DFT results

We ran r²SCAN on a Si dangling bond (backed by three N) with added H near the interface of Si3N4 on the polar faces of GaN (1.0 Å into the amorphous Si3N4 from interface 2, the N face, (000-1), of GaN against Si3N4) (remark: one site in one model; this method missed its lab check) and found that its Si–H interatomic distance, q = 0 is 1.477 Å, its Si-H stretch harmonic vibrational frequency in the 0 charge state is 2226 1/cm, its anharmonic Si-H stretch wavenumber, charge state 0 is 2155 1/cm, its harmonic vibrational frequency of the Si-D stretch, charge 0 is 1601 1/cm and its anharmonic Si-deuterium stretching vibrational frequency in the 0 charge state is 1565 1/cm.